{"formula": "In3Al3P2As4", "sg": "Cm, No. 8", "case": "+0.8% (010) biaxial strain", "xc": "PBEsol+D3", "electron effective mass m* [mₑ]": 0.07}